First-principles data

With LAK, we obtain for MgMn6Al3As3 in P-6m2 a density of states within about 0.4 eV of the Fermi energy of 0.463 states/eV per atom, a spin polarization near the Fermi level of -19.46 % and a largest on-site spin moment of 2.675 μ_B. With rev-vdW-DF2, we obtain for a sheet of ZnCl2 in R-3m (2 layers) an electron affinity of 3.70 eV. Calculations on the (110) CsCl-type MnV surface (8.0 Å film) with GGA-PBE (remark: doubtful: it includes the strain energy of another functional's geometry) yield an E_surf of 3.14 J/m2. Calculations on a neutral H interstitial defect in ordered In₀.₅Ga₀.₅N in No. 156 (36-atom cell) with GGA-PBE yield a maximum change in position of a host atom of 0.524 Å.